DFT results

orthorhombic Tl2PbSnIBr5 (Pmmm) was studied in optB86b-vdW, where its hole conductivity effective mass (directional harmonic mean) equals 0.071 m_e. Within PBEsol, orthorhombic Ti3Cu3Ga2B (Amm2) is found to have a density of 6.746 g/cm^3, an average nearest-neighbor distance of 2.379 Å, a unit-cell parameter a of 2.967 Å, a length of lattice vector b of 11.96 Å, a c lattice constant of 6.721 Å and an average Cu-site bond length (first coordination sphere) of 2.435 Å.